DFT results

* Heusler FeRu$_{2}$Sn: r2SCAN magnetic moment 1.09 μ_B/atom [lab value: saturation moment per atom 0.825 μB (Heusler, 77 K, in a field of 7 kOe)]
* CoCuNi$_{2}$ in #160, -1.2% [11-20] uniaxial strain: PBEsol magnetic moment 0.69 μ_B/atom